Simulation summary

We ran HISS on substitutional C on an O site near the amorphous SiO₂/amorphous InGaZnO₄ interface (4.0 Å into the amorphous InGaZnO4 from interface 1) (remark: one site in one model; one charge is only metastable; includes a wider rearrangement of the stack; an unsure charge correction; the same calculation in HSE06 missed its lab check) and found that its ε(+6/+5) − E_VBM, a-InGaZnO₄ is 5.61 eV.